DFT results

rubidium tellurate (Rb2TeO4) (space group I4/mmm, no. 139); SCAN+rVV10; hole mass (harmonic mean over directions): 2.324 m_e
ordered MgBe2S1.5Se1.5 (space group P3m1, no. 156); r2SCAN+rVV10; hole mass (harmonic mean over directions): 0.563 m_e